Simulation summary

SiO2(101) (α-cristobalite, 4.9 single silanols/nm²), band of the bend of OH bonded to Si (mixed with the Si-O stretch of OH bonded to Si; motion of the slab's own bonds; 2 modes per cell) at the reacting site before the step O-H* + SiMe3(NC4H8) → O-SiMe2(NC4H8)* + CH4, 1.6 nm² cell by r²SCAN+rVV10 -> weight of the assigned motion in the band 62 %
one additional C atom incorporated in an amorphous Ta36Si14N50 matrix, in one cell, at the most stable site, with nearby atoms Si 1.84, Ta 2.16, Ta 2.19, Ta 2.19, Ta 2.25 Å away, without zero-point energy by r2SCAN (remark: not checked against measurements; a most stable site has a host atom moved to another place, and a lower one may have been missed; a learned potential made the glass) -> ΔE_sol per atom at the most stable site, referenced to diamond -0.43 eV
cubic Y2O3, Si_Y-Ge_Y associate, in its lowest form at each charge by HSE06 (remark: not checked against measurements) -> hydrostatic strain-induced shift in formation energy for charge state q = -2 at ΔV/V = -1.5%, with EF at the valence band maximum 57 meV, hydrostatic strain-induced shift in formation energy for charge state q = -2 at ΔV/V = +1.5%, with EF at the valence band maximum -76 meV, strain-induced change in formation energy of the defect in charge state -2 with the Fermi level at the valence band maximum, most favourable orientation, (001) biaxial strain of -2% -30 meV, strain-induced change in formation energy of the defect in charge state -2 with the Fermi level at the valence band maximum, most favourable orientation, (001) biaxial strain of +2% -305 meV, strain-induced shift in formation energy for the lowest-energy defect orientation, uniaxial stress along [110], -1% strain, q = -2, EF = E_VBM -72 meV, strain-induced shift in formation energy for the lowest-energy defect orientation, uniaxial stress along [110], +1% strain, q = -2, EF = E_VBM -125 meV
(0001) facet of LaF3, ligand transfer F* + Al(CH3)3 → CH3* + AlF(CH3)2, which hands CH3 to a top La atom (originally bonded to 9 F; already with 2 CH3 in place of as many F), 1.33 nm² cell by transition-state theory on RPBE//r²SCAN+rVV10 (remark: r2SCAN+rVV10 missed its lab check on barriers; a higher saddle may lie on the way; the barrier may be largely the molecule's release from another site) -> log10(rate/s⁻¹) per free site, from the gas at 1 Torr and 250 °C -16.8, log10(rate/s⁻¹) per free site, from the gas at 1 Torr and 350 °C -14.3, common logarithm of the elementary-step rate constant in s⁻¹ at 150 °C, referenced to the adsorbed state -8.2
gas-phase dissociative electron attachment e⁻ + BMe2(StBu) → BMe(StBu)⁻ + CH3 by CCSD(T)//ωB97X-D3(BJ) (remark: not checked against measurements) -> thermodynamic threshold energy at 0 K 3.59 eV
rutile TiO2 in P42/mnm, Pt_Ti center, charge +1, spin 1/2, about C1 symmetry, nucleus: Pt with 6 O at 1.90 to 1.99 Å, part of the defect, 1.9 Å from the atom with the most spin by DD-PBE0 on HSE06 geometries -> atomic spin population (Voronoi partitioning) 0.315 electrons
unpassivated (110) face of rutile-structured SnO2, ordered monolayer of the thiol C6H5F9S (R-SH → RS* + H*, R = 1H,1H,2H,2H-perfluorohexyl, H* on a surface anion), 3.11 molecules per nm², 2 per cell by BEEF-vdW on rev-vdW-DF2 geometries (remark: not checked against measurements; sensitive to the slab's thickness) -> reaction energy per molecule relative to the uncoated surface and gas-phase molecules (negative = favorable) -1.81 eV
Sc adatom on a free-standing GaSe monolayer containing a single top-layer Se vacancy by HSE06+rVV10 on r²SCAN+rVV10 geometries (remark: not checked against measurements; may not be converged; a trap on the path costs more to leave; from below, a trap on the path costs more to leave; leaving the opening costs more) -> penetration barrier from above, relative to the landing site 0.86 eV, activation energy for passing through the sheet from below, starting from the landing site 0.05 eV
slab model of the tetragonal ZrO2 (101) surface (P42/nmc, free-standing, 6 cation layers), indexed on a 3.6 × 3.6 × 5.2 Å cell, with 2 H2O taken up on each face, doped with 2 N for O and 1 O vacancy per 45 Å² cell, dopants in the second cation layer by PBEsol on r²SCAN+rVV10 geometries (remark: not checked against measurements; includes a lasting rearrangement of the host; sensitive to the arrangement of H) -> vacuum-level offset of the doped film minus that of the undoped film (dopant-side face relative to the opposite face) -0.47 eV
(111) surface of TiN with a full oxygen overlayer where the next nitrogen layer would lie and hydrogen on every third oxygen atom, Cl atom (in Cl5Si2; bonded to Si; one of 5 alike) of the adsorbed product of the step O-H* + Si2Cl6 → O-Si(SiCl3)Cl2* + HCl (SiCl3 = trichlorosilyl), coverage 1.08 per nm² by r²SCAN on r²SCAN+rVV10 geometries (remark: an idealized termination; the product may have lower forms) -> ground-state q_Bader(Cl) -0.73 e, peak-to-peak variation of the initial-state chlorine 2p3/2 shift among like atoms 0.39 eV
dimerized (100) surface of Si0.5Ge0.5 with (2×1) periodicity and one chlorine atom adsorbed on each dimer atom, O atom (bonded to Ru, and to Si of the surface; one of 2 alike) of intact adsorbed RuO4, coverage 0.82 per nm² by r²SCAN on r²SCAN+rVV10 geometries (remark: one random arrangement of the alloy; at best metastable, as a reacted form is lower; a bond of the surface opens; less sure, as electrons probably drifted into a level that the hole pulls down) -> final-state partial charge on O from Bader analysis, including the charge of the core hole -0.77 e, Bader electron gain ΔN of the adsorbate in response to core ionization (overestimates the transferred charge) 0.31
amorphous gallium-zinc oxide (1:2 Ga:Zn), Ga atom (bonded to 4 O; 3.72 Å from the defect) at an O vacancy with one H 2.1 Å away (charge +1; as H on metal; the missing O was bonded to 3 Ga; the metals nearest to the vacant site are Ga at 1.9 Å, Ga at 2.2 Å, Ga at 2.4 Å, Zn at 2.6 Å and Zn at 2.7 Å) by r2SCAN (remark: such values missed their lab check; a learned potential made the glass; the sign means little, as η is near 1) -> ⁷¹Ga quadrupolar coupling constant C_Q 12.7 MHz, EFG tensor asymmetry 0.98
an extra Y atom in amorphous silicon oxycarbide with 9% C and no H, charge +3, mean over cells' lowest sites by r2SCAN (remark: this method missed its lab check; the glass is a bond-switching model) -> separation of the yttrium atom from its closest neighbor 2.19 angstrom
gaseous chlorodimethylaluminium (AlMe2Cl), C atom (bonded to 3 H and Al; one of 2 alike), isolated molecule by all-electron r²SCAN ΔSCF on r²SCAN+rVV10 geometries (remark: its lab check passed, but lacked some of these elements) -> C 1s BE shift from C with 4 bonded H neighbors in CH4 vapor -0.94 eV
GaN, P_N-Ca_Ga associate, net spin 1 μB at charge 0 and 0 μB at charge -1 by r2SCAN (remark: the pair isn't bound at some charges; such barriers missed their lab check, and real ones can be far lower) -> height of the crossing point above the initial-state minimum in the configuration coordinate diagram, electron capture at q = 0 0.66 eV, Marcus barrier for electron capture in charge state 0 0.90 eV, Marcus-theory energy barrier to hole capture, initial charge -1 0.02 eV
selenium-substituted monoclinic Hf0.5Zr0.5O2, space group P21/c, with Se on 6.25% of anion sites, stress-free, one quasi-random Hf16Zr16O60Se4 cell by HSE06 (remark: not checked against measurements) -> average ion-clamped dielectric constant ε∞ 5.00